Simulation summary

| formula | system | functional | remark | harmonic frequency [cm⁻¹] |
|---|---|---|---|---|
| α-cristobalite SiO2(101) with 4.9 single silanols per nm² | band of the bend of OH bonded to Al and Si (one mode per cell) at the reacting site after the step O-SiMe3* + AlMe2(OiPr) → O-AlMe(OiPr)* + SiMe4 (earlier: SiMe3(NMe2) binds at O-H and loses NMe2 as HNMe2), 1.6 nm² cell | rev-vdW-DF2 | such values missed their lab check in r2SCAN+rVV10; the product may have lower forms | 1119 |